DFT results

zinc-blende SiGe in F-43m | r2SCAN | Vickers hardness (empirical estimate): 9.710 GPa | longitudinal speed of sound in a polycrystal: 6.591 km/s | transverse speed of sound in a polycrystal: 4.047 km/s | elastic Debye temperature: 479.7 K